Computed values

## SrCoZnP (space group P4/nmm, no. 129), (101) facet, 3.5 Å film
DFT (PBEsol) results
average nearest-neighbor distance: 2.371 angstrom
distance between the top and bottom atomic planes of the slab: 2.966 angstrom
shortest interatomic distance: 2.085 angstrom

## Zr2IClBr4 (space group Amm2, no. 38)
SCAN+rVV10 results
remark: doubtful: the cells may differ in a second way, such as a distortion that only some of them made, so their differences needn't come from the stated change
energy relative to the composition-weighted average of ZrIBr2 and ZrClBr2 in their Cmcm forms: -2.005 meV atom⁻¹

## GaAl2P3 (space group P31m, no. 157), (10-10) facet, 17.3 Å film
SCAN+rVV10 results
E_vac − E_VBM: 5.81 eV

## Ta3Sn (space group Pm-3n, no. 223), substitutional Y on the Ta site (Y_Ta), 1 in 24
hybrid DFT (HSE06) results
D(E) averaged from about 0.4 eV below to about 0.4 eV above EF: 0.715 states/eV per atom